Calculated properties

1. (100) Na2CdSnS4 surface (space group I-4, tetragonal), 6.4 Å thick film: HSE06 hybrid DFT IP 6.71 eV
2. (100) FrRb4H5 surface (space group Immm, orthorhombic), 6.4 Å thick film: HISS IP 3.80 eV
3. (010) CaMg5Sn6 surface (space group C2/m, monoclinic), 14.3 Å thick film: HSE06 hybrid DFT DOS within ~0.2 eV of EF 0.368 states/eV per atom
4. Pd2PtF9 (space group P321): PET-MAD-S 1.6 (machine-learned potential) Γ-point frequency of the computational cell's topmost phonon branch 529.5 cm^-1
5. Ti2Ir6B (space group P4/mmm, tetragonal), Ir_Ti^0, 36-atom host supercell: HSE03 DOS within ~0.4 eV of EF 0.478 states/eV per atom
6. L12 Ni3Ge, Ga_Ge, doped with 12.5% gallium: DFT (PBEsol) DOS within ~0.4 eV of EF 0.780 states/eV per atom
7. LaIr2CoAl4 (space group R-3m, rhombohedral), Fe_Ir, site fraction 1/8: PET-OMat-S (machine-learned potential) energy of substitution 1.76 eV
8. SrZrPt2 (space group P4/mmm): PET-MAD-S 1.6 (machine-learned potential) ΔHf -1.01 eV per atom
9. (11-20) Zr4InSiC2 surface (space group P-6m2, hexagonal), 5.0 Å thick film: r2SCAN meta-GGA DOS within ~0.2 eV of EF 0.707 states/eV per atom
10. NbNi2 (space group I4/mmm): HSEsol calculated energy gap 0.00 eV
11. ZrNbSb (space group I4/mmm): DFT (PBEsol) DOS within ~0.2 eV of EF 0.573 states/eV per atom
12. Ta2MoSe4Te2 (space group P3m1), neutral Ta vacancy (site 1 of 2), 36-atom cell, from the pure elements: rVV10 (remark: doubtful: the cells may differ in a second way, such as a distortion that only some of them made, so their differences needn't come from the stated change) E_f 3.36 eV